Relaxed structures from a DFT study of S substituting for Ir at the metastable form of the coincidence interface of IrAl(110) with O-terminated α-quartz SiO2(0001)

They can include metastable forms and reference structures, such as a clean host or a free molecule. Learned potentials proposed many of the starting structures, and made any amorphous part.

A periodic cell (Al63Ir62O72SSi30), relaxed in r2SCAN with the first 38 atoms held:
228
Lattice="0 8.4671 0 -14.9678 0 0 -0.5957 -0.9874 24.3808" pbc="T T T"
Al -13.239 5.797 0.033
Ir -11.657 3.868 0.146
Al -4.309 5.951 0.081
Ir -5.744 3.912 0.221
Ir -14.895 3.961 0.208
Ir -8.651 4.042 0.193
Ir -2.749 4.044 0.239
Ir -8.664 8.09 0.151
Ir -14.698 8.233 0.214
Ir -11.919 8.235 0.2
Ir -2.847 8.153 0.22
Ir -5.692 8.268 0.215
Si -12.256 1.557 21.5
Si -9.775 5.786 21.554
Si -14.774 5.717 21.72
Si -7.332 1.705 21.752
Si -2.222 1.683 21.795
Si -4.748 5.97 21.777
O -13.635 0.93 21.986
O -1.036 4.882 22.315
O -11.019 5.281 22.415
O -5.954 1.797 22.627
O -8.52 5.962 22.594
O -3.39 6.124 22.657
O -8.517 1.455 22.835
O -11.308 1.643 22.833
O -3.344 1.231 22.923
O -0.981 1.627 22.895
O -5.862 5.511 22.922
O -13.757 5.891 22.994
Al -14.227 0.885 23.607
Al -2.142 5.131 23.638
Al -4.931 0.855 23.801
Al -7.631 5.021 23.814
Al -10.921 5.033 24.148
Al -10.831 0.613 24.221
Al -1.972 0.691 24.34
Al -7.91 0.736 24.374
Al -13.238 3.753 2.091
Al -10.231 3.78 2.133
Ir -11.756 5.892 2.149
Al -10.259 8.005 2.073
Al -1.27 8.01 2.15
Ir -14.77 1.705 2.198
Ir -11.736 1.663 2.177
Ir -8.763 1.654 2.154
Ir -5.767 1.678 2.224
Ir -2.781 1.668 2.203
Al -7.25 3.789 2.179
Al -4.263 3.768 2.203
Al -1.301 3.803 2.233
Ir -14.747 5.898 2.183
Ir -8.764 5.905 2.18
Ir -5.769 5.902 2.207
Ir -2.767 5.926 2.248
Al -13.277 8.032 2.211
Al -7.249 7.998 2.169
Al -4.271 8.032 2.23
Al -13.249 1.675 4.237
Al -10.263 1.664 4.22
Al -13.263 5.898 4.219
Al -10.245 5.9 4.217
Al -7.25 1.665 4.263
Al -4.264 1.67 4.295
Al -1.284 1.675 4.264
Ir -14.743 3.779 4.304
Ir -11.751 3.785 4.262
Ir -8.752 3.764 4.275
Ir -5.757 3.781 4.328
Ir -2.779 3.786 4.335
Al -7.262 5.901 4.253
Al -4.266 5.905 4.283
Al -1.266 5.909 4.284
Ir -14.758 8.028 4.297
Ir -11.751 8 4.261
Ir -8.759 8.02 4.27
Ir -5.762 8.009 4.318
Ir -2.764 8.018 4.338
Ir -11.74 1.647 6.327
Ir -8.759 1.657 6.348
Ir -11.755 5.888 6.322
Ir -8.746 5.88 6.326
Ir -14.744 1.65 6.375
Ir -5.749 1.633 6.407
Ir -2.766 1.667 6.409
Al -13.248 3.774 6.398
Al -10.249 3.766 6.393
Al -7.235 3.765 6.423
Ir -14.735 5.901 6.362
Ir -5.753 5.9 6.401
Ir -2.764 5.886 6.41
Al -13.252 8.008 6.412
Al -10.258 8.009 6.361
Al -7.25 8.01 6.42
Al -4.255 3.771 6.492
Al -1.265 3.773 6.458
Al -4.247 8.011 6.462
Al -1.273 8.018 6.469
Al -13.193 1.671 8.438
Ir -11.728 3.762 8.427
Al -10.256 5.884 8.37
Ir -11.738 7.998 8.447
Ir -8.77 8.015 8.398
Al -10.283 1.647 8.498
Al -7.281 1.668 8.495
Ir -14.721 3.771 8.467
Ir -8.762 3.769 8.45
Ir -5.766 3.759 8.47
Al -13.253 5.868 8.499
Al -7.296 5.874 8.488
Al -1.209 5.899 8.498
Ir -14.703 8.003 8.513
Ir -5.756 7.994 8.532
Ir -2.783 8.024 8.518
Al -1.284 1.649 8.552
Al -4.228 1.666 8.622
Ir -2.728 3.769 8.565
Al -4.238 5.875 8.57
Ir -14.638 1.625 10.446
Ir -11.675 5.765 10.433
Ir -8.861 1.561 10.495
Ir -5.822 1.644 10.526
Ir -5.886 5.824 10.485
Ir -8.878 6.03 10.451
Ir -2.605 6.059 10.53
Ir -11.731 1.748 10.574
Ir -14.673 5.892 10.586
Al -7.315 8.032 10.631
Al -10.118 3.793 10.666
Ir -2.766 1.494 10.757
Ir -13.139 8.01 10.815
Ir -1.076 3.758 10.997
Al -4.412 7.805 11.011
Al -13.248 3.694 11.214
Al -10.457 7.89 11.184
Al -0.99 8.009 11.288
Al -3.52 3.854 11.46
S -5.785 3.74 11.596
Al -7.484 5.582 12.473
Al -10.17 1.603 12.626
Al -12.884 6.002 12.559
Al -4.344 1.352 12.675
Al -0.685 1.902 12.678
Al -1.843 5.354 12.793
O -4.882 -0.304 13.003
O -10.434 -0.136 13.039
O -13.122 4.213 13.033
O -0.786 0.104 13.108
O -8.334 4.251 13.109
O -3.162 4.237 13.313
O -6.912 6.624 13.71
O -12.233 6.643 14.005
O -4.539 2.232 14.126
O -9.834 2.384 14.093
O -14.86 2.502 14.088
O -1.86 6.454 14.104
Si -5.899 7.72 14.257
Si -13.776 3.619 14.448
Si -11.187 7.773 14.417
Si -8.801 3.557 14.468
Si -1.189 7.832 14.538
Si -3.755 3.512 14.664
O -6.719 0.519 14.847
O -11.963 0.553 15.076
O -14.493 4.903 15.12
O -2.14 0.447 15.266
O -7.522 2.98 15.29
O -12.64 3.052 15.449
O -4.663 4.579 15.434
O -9.541 4.651 15.382
O -10.033 7.245 15.417
O -4.955 7.192 15.456
O -14.948 7.461 15.56
O -2.563 3.028 15.655
Si -7.031 1.621 15.995
Si -12.113 1.709 16.191
Si -4.572 5.909 16.338
Si -9.538 5.97 16.278
Si -14.525 6.051 16.258
Si -2.176 1.627 16.376
O -5.725 1.942 16.904
O -10.704 1.977 16.925
O -3.098 6.15 16.94
O -13.073 6.253 16.915
O -8.069 6.275 16.89
O -8.193 1.09 16.993
O -0.755 1.833 17.085
O -13.179 1.226 17.314
O -0.603 5.584 17.413
O -3.271 1.203 17.486
O -10.549 5.657 17.486
O -5.581 5.697 17.57
Si -9.531 1.365 17.85
Si -14.552 1.446 18.122
Si -4.73 1.519 18.095
Si -2.056 5.748 18.098
Si -12.042 5.76 18.053
Si -7.102 5.768 18.078
O -9.975 -0.063 18.471
O -12.475 4.306 18.594
O -7.549 4.312 18.6
O -5.302 0.209 18.845
O -2.56 4.397 18.843
O -14.954 0.101 18.928
O -9.261 2.407 19.06
O -14.405 2.642 19.198
O -4.566 2.705 19.19
O -12.01 6.853 19.241
O -2.001 6.908 19.22
O -7.115 6.794 19.33
Si -10.876 -0.565 19.718
Si -8.476 3.635 19.736
Si -13.366 3.722 19.803
Si -3.579 3.75 19.918
Si -6.205 -0.513 19.966
Si -1.014 -0.542 19.992
O -11.594 0.731 20.307
O -9.467 4.731 20.36
O -14.173 4.946 20.453
O -4.52 4.853 20.642
O -7.212 0.513 20.68
O -1.966 0.588 20.662
O -12.442 3.058 20.932
O -9.976 7.235 20.869
O -7.548 3.09 20.953
O -2.696 3.026 21.077
O -5.199 7.353 21.099
O -15.214 7.176 21.187

A slab (Al63Ir62O72SSi30), relaxed in r2SCAN with the first 38 atoms held:
228
Lattice="0 8.4671 0 -14.9678 0 0 0 0 36.99" pbc="T T F"
Si -12.256 1.557 15.006
Si -9.775 5.786 15.06
Si -14.774 5.717 15.226
Si -7.332 1.705 15.258
Si -2.222 1.683 15.301
Si -4.748 5.97 15.283
O -13.635 0.93 15.491
O -1.036 4.882 15.821
O -11.019 5.281 15.92
O -5.954 1.797 16.132
O -8.52 5.962 16.1
O -3.39 6.124 16.163
O -8.517 1.455 16.341
O -11.308 1.643 16.339
O -3.344 1.231 16.429
O -0.981 1.627 16.401
O -5.862 5.511 16.428
O -13.757 5.891 16.5
Al -14.227 0.885 17.113
Al -2.142 5.131 17.144
Al -4.931 0.855 17.307
Al -7.631 5.021 17.32
Al -10.831 0.613 17.726
Al -10.921 5.033 17.654
Al -1.972 0.691 17.846
Al -7.91 0.736 17.88
Al -13.835 4.81 17.919
Ir -12.252 2.88 18.032
Al -4.904 4.964 17.968
Ir -9.26 7.102 18.038
Ir -6.34 2.924 18.108
Ir -0.523 2.973 18.095
Ir -9.247 3.054 18.079
Ir -3.344 3.057 18.126
Ir -12.515 7.248 18.087
Ir -3.443 7.165 18.106
Ir -0.326 7.245 18.101
Ir -6.288 7.28 18.102
O -8.824 2.951 6.513
O -11.392 7.229 6.54
O -6.109 7.231 6.508
O -13.981 2.893 6.644
O -3.605 3.049 6.629
O -1.386 7.301 6.619
O -4.645 2.226 7.549
O -7.115 6.482 7.526
O -12.214 6.389 7.648
O -2.3 6.43 7.624
O -9.7 2.216 7.653
O -14.851 2.111 7.755
Si -8.729 3.463 8.043
Si -11.305 7.662 8.096
Si -6.17 7.695 8.054
Si -13.901 3.36 8.191
Si -3.755 3.425 8.194
Si -1.388 7.648 8.199
O -6.809 0.614 8.504
O -9.348 4.848 8.517
O -12.014 0.506 8.653
O -14.561 4.719 8.697
O -4.459 4.767 8.687
O -2.092 0.485 8.784
O -7.457 3.129 8.98
O -9.994 7.359 8.992
O -12.625 3.031 9.119
O -5.004 7.325 9.107
O -0.15 7.267 9.158
O -2.623 3.029 9.274
Si -6.963 1.738 9.643
Si -9.467 5.979 9.656
Si -12.072 1.657 9.778
Si -14.564 5.891 9.803
Si -4.511 5.942 9.784
Si -2.114 1.63 9.913
O -10.604 1.93 10.393
O -5.556 2.005 10.404
O -13.078 6.162 10.368
O -8.034 6.238 10.368
O -3.053 6.184 10.442
O -0.651 1.861 10.55
O -8.053 1.228 10.717
O -10.539 5.473 10.756
O -13.094 1.181 10.945
O -0.587 5.445 11.014
O -5.549 5.53 10.956
O -3.147 1.18 11.084
Si -9.486 1.391 11.432
Si -11.978 5.676 11.453
Si -7.044 5.704 11.534
Si -4.632 1.498 11.633
Si -2.055 5.716 11.629
Si -14.517 1.444 11.662
O -9.903 8.416 12.017
O -12.434 4.27 12.089
O -7.541 4.273 12.091
O -5.275 0.183 12.309
O -2.621 4.381 12.342
O -0.017 0.107 12.435
O -9.354 2.453 12.64
O -11.879 6.8 12.607
O -14.398 2.651 12.727
O -1.999 6.882 12.743
O -4.548 2.643 12.773
O -7.026 6.759 12.765
Si -10.858 7.892 13.216
Si -13.34 3.73 13.311
Si -8.477 3.651 13.255
Si -6.182 7.949 13.446
Si -3.588 3.737 13.458
Si -1.029 7.92 13.507
O -11.647 0.684 13.801
O -9.444 4.784 13.837
O -14.137 4.961 13.961
O -7.189 0.519 14.159
O -1.987 0.582 14.169
O -4.54 4.839 14.159
O -12.412 3.056 14.43
O -9.993 7.246 14.4
O -7.553 3.095 14.465
O -2.668 3.044 14.601
O -5.189 7.351 14.591
O -0.245 7.178 14.694
Ir -9.373 0.664 20.046
Al -13.833 2.765 19.976
Al -10.837 2.79 20.021
Ir -12.359 4.904 20.042
Al -10.864 7.017 19.956
Al -1.869 7.022 20.03
Ir -12.338 0.678 20.069
Ir -6.377 0.689 20.11
Ir -3.381 0.682 20.09
Ir -0.398 0.715 20.094
Al -7.859 2.801 20.064
Al -4.868 2.779 20.084
Al -1.895 2.814 20.118
Ir -9.375 4.917 20.072
Ir -6.379 4.915 20.095
Ir -3.367 4.936 20.136
Ir -0.376 4.911 20.077
Al -13.87 7.044 20.096
Al -7.859 7.009 20.053
Al -4.874 7.044 20.112
Al -13.84 0.689 22.137
Al -10.884 0.674 22.128
Al -7.879 0.676 22.138
Al -1.874 0.689 22.149
Al -13.858 4.908 22.116
Al -10.854 4.909 22.114
Al -7.892 4.908 22.142
Al -4.876 0.682 22.165
Ir -12.358 2.793 22.163
Ir -9.371 2.772 22.178
Ir -6.375 2.793 22.211
Ir -3.386 2.797 22.219
Ir -0.371 2.792 22.201
Al -4.877 4.916 22.154
Al -1.861 4.92 22.168
Ir -12.353 7.016 22.156
Ir -9.378 7.029 22.173
Ir -6.383 7.019 22.2
Ir -3.363 7.031 22.217
Ir -0.388 7.04 22.192
Ir -12.353 4.893 24.224
Ir -12.36 0.664 24.26
Ir -9.382 0.657 24.272
Ir -6.388 0.661 24.272
Ir -3.369 0.675 24.282
Ir -0.365 0.677 24.296
Al -13.84 2.783 24.306
Al -10.873 2.775 24.295
Al -7.882 2.778 24.296
Al -4.881 2.789 24.345
Al -1.87 2.791 24.299
Ir -9.373 4.89 24.264
Ir -6.379 4.897 24.276
Ir -3.368 4.908 24.29
Ir -0.366 4.908 24.279
Al -13.845 7.03 24.27
Al -10.875 7.016 24.272
Al -7.895 7.017 24.291
Al -4.874 7.023 24.284
Al -1.845 7.033 24.333
Al -4.889 0.687 26.349
Ir -12.365 6.99 26.322
Ir -6.372 7.02 26.349
Al -7.919 0.649 26.398
Al -1.87 0.67 26.411
Ir -12.356 2.719 26.378
Ir -9.373 2.756 26.389
Ir -6.42 2.766 26.417
Ir -3.344 2.795 26.422
Ir -0.398 2.803 26.39
Al -13.805 4.885 26.4
Al -10.899 4.87 26.376
Al -7.887 4.896 26.382
Al -4.873 4.898 26.374
Al -1.857 4.935 26.409
Ir -9.407 7.005 26.369
Ir -3.387 7.049 26.367
Ir -0.313 7.032 26.399
Al -13.768 0.65 26.548
Al -10.905 0.641 26.457
Ir -6.37 0.602 28.417
Ir -9.363 4.941 28.399
Ir -6.383 4.959 28.403
Ir -3.359 5.006 28.425
Ir -9.344 0.542 28.514
Ir -0.447 0.648 28.456
Ir -3.514 0.683 28.466
Ir -12.363 4.718 28.47
Ir -0.312 5.066 28.461
Al -7.871 6.995 28.546
Al -1.892 7.079 28.543
Al -10.792 2.741 28.593
Al -13.986 2.776 28.561
Al -4.887 2.889 28.553
Al -10.906 6.881 28.574
Al -4.889 6.973 28.564
Ir -1.822 2.834 28.834
Ir -13.381 7.495 28.814
Ir -7.9 2.769 28.899
S -11.627 0.366 29.738
Al -7.872 4.645 30.338
Al -1.866 4.664 30.346
Al -13.695 5.658 30.299
Al -1.995 1.009 30.399
Al -7.719 0.97 30.464
Al -4.939 0.644 30.554

A slab (Al63Ir63O72Si30), relaxed in r2SCAN with the first 38 atoms held:
228
Lattice="0 8.4671 0 -14.9678 0 0 0 0 36.99" pbc="T T F"
Si -12.256 1.557 15.006
Si -9.775 5.786 15.06
Si -14.774 5.717 15.226
Si -7.332 1.705 15.258
Si -2.222 1.683 15.301
Si -4.748 5.97 15.283
O -13.635 0.93 15.491
O -1.036 4.882 15.821
O -11.019 5.281 15.92
O -5.954 1.797 16.132
O -8.52 5.962 16.1
O -3.39 6.124 16.163
O -8.517 1.455 16.341
O -11.308 1.643 16.339
O -3.344 1.231 16.429
O -0.981 1.627 16.401
O -5.862 5.511 16.428
O -13.757 5.891 16.5
Al -14.227 0.885 17.113
Al -2.142 5.131 17.144
Al -4.931 0.855 17.307
Al -7.631 5.021 17.32
Al -10.831 0.613 17.726
Al -10.921 5.033 17.654
Al -1.972 0.691 17.846
Al -7.91 0.736 17.88
Al -13.835 4.81 17.919
Ir -12.252 2.88 18.032
Al -4.904 4.964 17.968
Ir -9.26 7.102 18.038
Ir -6.34 2.924 18.108
Ir -0.523 2.973 18.095
Ir -9.247 3.054 18.079
Ir -3.344 3.057 18.126
Ir -12.515 7.248 18.087
Ir -3.443 7.165 18.106
Ir -0.326 7.245 18.101
Ir -6.288 7.28 18.102
O -8.826 2.95 6.51
O -11.395 7.229 6.538
O -6.112 7.23 6.505
O -13.983 2.894 6.642
O -3.606 3.05 6.626
O -1.388 7.302 6.617
O -4.647 2.228 7.548
O -7.117 6.482 7.525
O -12.217 6.389 7.646
O -2.302 6.431 7.622
O -9.702 2.216 7.651
O -14.853 2.111 7.752
Si -8.731 3.463 8.041
Si -11.308 7.661 8.093
Si -6.171 7.696 8.052
Si -13.904 3.36 8.189
Si -3.756 3.426 8.191
Si -1.39 7.649 8.197
O -6.81 0.615 8.501
O -9.349 4.848 8.514
O -12.015 0.506 8.65
O -14.563 4.719 8.695
O -4.459 4.768 8.685
O -2.093 0.486 8.782
O -7.458 3.129 8.977
O -9.997 7.358 8.989
O -12.627 3.031 9.117
O -5.004 7.325 9.103
O -0.152 7.267 9.155
O -2.623 3.03 9.271
Si -6.964 1.738 9.641
Si -9.469 5.979 9.654
Si -12.074 1.657 9.775
Si -14.566 5.891 9.801
Si -4.512 5.943 9.781
Si -2.115 1.631 9.911
O -10.607 1.929 10.392
O -5.559 2.006 10.403
O -13.081 6.163 10.367
O -8.037 6.237 10.366
O -3.056 6.185 10.442
O -0.653 1.863 10.549
O -8.056 1.228 10.713
O -10.541 5.472 10.752
O -13.097 1.18 10.942
O -0.59 5.446 11.012
O -5.551 5.531 10.952
O -3.149 1.181 11.081
Si -9.488 1.392 11.43
Si -11.979 5.676 11.452
Si -7.046 5.705 11.532
Si -4.633 1.498 11.631
Si -2.058 5.717 11.627
Si -14.518 1.444 11.66
O -9.904 8.416 12.016
O -12.436 4.27 12.088
O -7.541 4.274 12.091
O -5.276 0.184 12.308
O -2.623 4.381 12.34
O -0.02 0.107 12.433
O -9.355 2.455 12.638
O -11.88 6.8 12.605
O -14.397 2.65 12.726
O -2.001 6.881 12.743
O -4.549 2.643 12.772
O -7.027 6.76 12.763
Si -10.859 7.891 13.215
Si -13.341 3.73 13.31
Si -8.477 3.651 13.254
Si -6.183 7.949 13.445
Si -3.589 3.736 13.457
Si -1.029 7.919 13.506
O -11.647 0.684 13.802
O -9.444 4.783 13.837
O -14.137 4.96 13.961
O -7.189 0.519 14.159
O -1.986 0.582 14.169
O -4.54 4.838 14.159
O -12.412 3.055 14.429
O -9.993 7.245 14.399
O -7.553 3.094 14.464
O -2.668 3.043 14.6
O -5.19 7.35 14.589
O -0.244 7.177 14.692
Ir -9.372 0.667 20.045
Al -13.835 2.766 19.974
Al -10.835 2.793 20.02
Ir -12.358 4.905 20.043
Al -10.862 7.019 19.957
Al -1.87 7.022 20.028
Ir -12.338 0.676 20.072
Ir -6.377 0.691 20.111
Ir -3.385 0.683 20.087
Ir -0.399 0.716 20.091
Al -7.859 2.804 20.064
Al -4.869 2.782 20.085
Al -1.899 2.816 20.117
Ir -9.374 4.921 20.073
Ir -6.38 4.918 20.096
Ir -3.37 4.938 20.136
Ir -0.377 4.911 20.077
Al -13.871 7.044 20.096
Al -7.859 7.012 20.054
Al -4.877 7.045 20.112
Al -13.843 0.691 22.13
Al -10.876 0.679 22.124
Al -7.876 0.681 22.14
Al -1.883 0.69 22.14
Al -13.861 4.91 22.116
Al -10.851 4.914 22.115
Al -7.89 4.915 22.145
Al -4.878 0.684 22.169
Ir -12.358 2.8 22.161
Ir -9.368 2.779 22.175
Ir -6.376 2.797 22.215
Ir -3.389 2.798 22.218
Ir -0.374 2.792 22.2
Al -4.882 4.918 22.155
Al -1.866 4.919 22.164
Ir -12.352 7.014 22.162
Ir -9.375 7.036 22.174
Ir -6.384 7.023 22.205
Ir -3.369 7.031 22.214
Ir -0.39 7.041 22.188
Ir -12.355 4.901 24.234
Ir -12.358 0.672 24.253
Ir -9.375 0.672 24.27
Ir -6.39 0.665 24.283
Ir -3.371 0.674 24.281
Ir -0.374 0.671 24.283
Al -13.851 2.79 24.304
Al -10.863 2.788 24.282
Al -7.876 2.789 24.301
Al -4.887 2.79 24.346
Al -1.871 2.791 24.299
Ir -9.373 4.902 24.261
Ir -6.383 4.906 24.288
Ir -3.378 4.903 24.284
Ir -0.373 4.91 24.273
Al -13.848 7.027 24.269
Al -10.87 7.027 24.279
Al -7.897 7.025 24.301
Al -4.874 7.026 24.29
Al -1.861 7.029 24.32
Ir -12.339 2.795 26.342
Ir -12.371 7.01 26.34
Al -13.823 0.687 26.415
Al -10.882 0.673 26.407
Al -7.908 0.669 26.428
Al -4.886 0.686 26.36
Al -1.855 0.667 26.409
Ir -9.364 2.79 26.379
Ir -6.415 2.777 26.432
Ir -3.352 2.779 26.415
Ir -0.403 2.805 26.401
Al -13.809 4.894 26.389
Al -10.885 4.908 26.377
Al -7.895 4.912 26.402
Al -4.874 4.898 26.386
Al -1.88 4.922 26.385
Ir -9.405 7.023 26.364
Ir -6.371 7.034 26.368
Ir -3.387 7.038 26.365
Ir -0.332 7.015 26.39
Ir -3.453 0.61 28.448
Ir -0.388 0.641 28.448
Ir -12.315 0.818 28.433
Ir -0.347 4.94 28.416
Ir -9.408 5.02 28.425
Ir -6.394 4.955 28.418
Ir -3.347 5.001 28.427
Ir -9.383 0.553 28.48
Ir -6.32 0.643 28.471
Ir -12.352 4.754 28.457
Al -7.873 7.029 28.543
Al -1.825 7.037 28.548
Al -13.921 2.761 28.603
Al -4.837 2.882 28.558
Al -4.888 6.956 28.571
Al -10.698 2.797 28.689
Al -11.062 7.017 28.691
Ir -1.883 2.781 28.848
Ir -13.716 7.101 28.781
Ir -7.967 2.791 28.879
Al -7.897 4.664 30.336
Al -7.809 0.977 30.424
Al -1.983 0.975 30.413
Al -1.864 4.602 30.371
Al -13.773 5.371 30.401
Al -4.875 0.621 30.57

A slab (Al63Ir62O72SSi30), relaxed in r2SCAN with the first 38 atoms held:
228
Lattice="0 8.4671 0 -14.9678 0 0 0 0 36.99" pbc="T T F"
Si -12.256 1.557 15.006
Si -9.775 5.786 15.06
Si -14.774 5.717 15.226
Si -7.332 1.705 15.258
Si -2.222 1.683 15.301
Si -4.748 5.97 15.283
O -13.635 0.93 15.491
O -1.036 4.882 15.821
O -11.019 5.281 15.92
O -5.954 1.797 16.132
O -8.52 5.962 16.1
O -3.39 6.124 16.163
O -8.517 1.455 16.341
O -11.308 1.643 16.339
O -3.344 1.231 16.429
O -0.981 1.627 16.401
O -5.862 5.511 16.428
O -13.757 5.891 16.5
Al -14.227 0.885 17.113
Al -2.142 5.131 17.144
Al -4.931 0.855 17.307
Al -7.631 5.021 17.32
Al -10.831 0.613 17.726
Al -10.921 5.033 17.654
Al -1.972 0.691 17.846
Al -7.91 0.736 17.88
Al -13.835 4.81 17.919
Ir -12.252 2.88 18.032
Al -4.904 4.964 17.968
Ir -9.26 7.102 18.038
Ir -6.34 2.924 18.108
Ir -0.523 2.973 18.095
Ir -9.247 3.054 18.079
Ir -3.344 3.057 18.126
Ir -12.515 7.248 18.087
Ir -3.443 7.165 18.106
Ir -0.326 7.245 18.101
Ir -6.288 7.28 18.102
O -8.825 2.95 6.508
O -11.393 7.229 6.535
O -6.11 7.23 6.503
O -13.981 2.893 6.64
O -3.602 3.05 6.623
O -1.386 7.303 6.614
O -4.643 2.227 7.544
O -7.115 6.481 7.522
O -9.701 2.215 7.649
O -12.214 6.388 7.643
O -2.299 6.43 7.619
O -14.851 2.109 7.75
Si -8.729 3.462 8.039
Si -6.168 7.695 8.049
Si -11.306 7.66 8.091
Si -13.902 3.358 8.187
Si -3.752 3.425 8.188
Si -1.387 7.648 8.194
O -6.808 0.613 8.499
O -9.347 4.847 8.512
O -12.014 0.505 8.649
O -14.562 4.717 8.693
O -4.456 4.766 8.683
O -2.09 0.484 8.781
O -7.456 3.128 8.975
O -9.995 7.357 8.987
O -12.625 3.029 9.115
O -5.001 7.324 9.1
O -0.148 7.266 9.152
O -2.62 3.029 9.269
Si -6.962 1.737 9.639
Si -9.467 5.978 9.652
Si -12.073 1.656 9.774
Si -14.563 5.89 9.798
Si -4.509 5.942 9.779
Si -2.113 1.63 9.909
O -10.605 1.928 10.389
O -5.558 2.004 10.402
O -13.078 6.161 10.364
O -8.035 6.237 10.364
O -3.053 6.183 10.439
O -0.65 1.861 10.548
O -8.054 1.227 10.71
O -10.539 5.471 10.751
O -13.094 1.18 10.941
O -5.55 5.531 10.949
O -0.587 5.447 11.011
O -3.147 1.181 11.079
Si -9.485 1.392 11.428
Si -11.977 5.677 11.45
Si -7.044 5.706 11.53
Si -4.631 1.5 11.63
Si -2.055 5.718 11.626
Si -14.516 1.445 11.659
O -9.9 8.418 12.017
O -12.432 4.272 12.089
O -7.538 4.276 12.092
O -5.272 0.187 12.311
O -2.618 4.384 12.342
O -0.016 0.109 12.436
O -9.353 2.457 12.634
O -11.878 6.803 12.601
O -14.395 2.653 12.723
O -1.998 6.885 12.738
O -4.547 2.647 12.767
O -7.025 6.763 12.759
Si -10.857 7.893 13.214
Si -13.339 3.731 13.31
Si -8.476 3.652 13.253
Si -6.181 7.951 13.444
Si -3.587 3.738 13.456
Si -1.028 7.921 13.506
O -11.647 0.684 13.802
O -9.444 4.783 13.838
O -14.136 4.96 13.962
O -7.189 0.518 14.16
O -1.986 0.582 14.169
O -4.539 4.838 14.159
O -12.412 3.055 14.429
O -9.993 7.245 14.399
O -7.553 3.094 14.463
O -2.668 3.042 14.599
O -5.19 7.35 14.589
O -0.245 7.177 14.692
Ir -9.374 0.67 20.048
Al -13.834 2.773 19.976
Al -10.835 2.798 20.023
Al -10.861 7.019 19.962
Al -1.87 7.026 20.026
Ir -12.334 0.678 20.075
Ir -6.382 0.695 20.109
Ir -3.389 0.69 20.078
Ir -0.396 0.722 20.078
Al -7.861 2.81 20.067
Al -4.872 2.789 20.084
Al -1.897 2.823 20.113
Ir -12.357 4.907 20.053
Ir -9.38 4.922 20.082
Ir -6.382 4.921 20.095
Ir -3.37 4.942 20.134
Ir -0.374 4.916 20.069
Al -13.867 7.046 20.096
Al -7.864 7.014 20.057
Al -4.878 7.048 20.107
Al -13.84 0.699 22.121
Al -10.872 0.683 22.131
Al -7.879 0.686 22.147
Al -1.889 0.699 22.121
Al -13.864 4.917 22.132
Al -10.863 4.919 22.146
Al -7.89 4.921 22.149
Al -4.88 0.694 22.161
Ir -12.353 2.806 22.172
Ir -9.373 2.784 22.183
Ir -6.376 2.804 22.211
Ir -3.388 2.81 22.209
Ir -0.371 2.806 22.178
Al -4.875 4.926 22.159
Al -1.854 4.929 22.171
Ir -12.351 7.015 22.174
Ir -9.381 7.038 22.181
Ir -6.382 7.03 22.197
Ir -3.374 7.038 22.201
Ir -0.388 7.046 22.165
Ir -0.382 0.686 24.211
Ir -12.351 0.679 24.258
Ir -9.379 0.669 24.279
Ir -6.378 0.679 24.279
Ir -3.383 0.687 24.266
Al -13.851 2.811 24.293
Al -10.866 2.794 24.314
Al -7.882 2.792 24.293
Al -4.867 2.803 24.34
Al -1.866 2.813 24.285
Ir -12.372 4.903 24.291
Ir -9.37 4.911 24.27
Ir -6.368 4.914 24.282
Ir -3.366 4.921 24.295
Ir -0.369 4.921 24.276
Al -13.852 7.026 24.265
Al -10.887 7.026 24.308
Al -7.872 7.036 24.283
Al -4.878 7.037 24.29
Al -1.873 7.036 24.274
Al -13.851 0.7 26.334
Ir -0.385 2.816 26.34
Ir -9.367 7.034 26.349
Ir -0.375 7.057 26.303
Al -7.878 0.676 26.417
Al -4.894 0.7 26.416
Al -1.865 0.7 26.355
Ir -12.371 2.792 26.39
Ir -9.348 2.781 26.388
Ir -6.398 2.791 26.388
Ir -3.342 2.783 26.401
Al -10.883 4.899 26.387
Al -7.854 4.92 26.374
Al -4.824 4.911 26.406
Ir -12.404 7.036 26.391
Ir -6.36 7.044 26.373
Ir -3.376 7.066 26.351
Al -10.879 0.689 26.467
Al -1.826 4.914 26.489
Al -13.932 4.959 26.681
Ir -0.374 0.662 28.334
Ir -9.291 4.935 28.374
Ir -6.364 4.974 28.396
Al -10.822 6.946 28.424
Ir -12.449 0.631 28.477
Ir -9.375 0.602 28.533
Ir -6.363 0.611 28.52
Ir -3.376 0.695 28.467
Al -4.92 2.871 28.532
Ir -12.211 4.83 28.512
Ir -3.322 4.966 28.452
Al -1.888 7.073 28.487
Al -10.804 2.744 28.627
Al -13.933 2.845 28.611
Al -7.869 7.038 28.637
Al -4.832 6.988 28.564
Ir -7.855 2.767 28.83
Ir -1.559 3.082 28.81
Ir -14.323 6.716 28.774
Al -0.737 5.015 29.806
Al -1.757 1.236 30.292
Al -10.942 0.251 30.384
Al -4.877 0.68 30.413
Al -7.829 4.574 30.359
Al -12.504 6.413 30.448
S -14.638 6.517 31.217
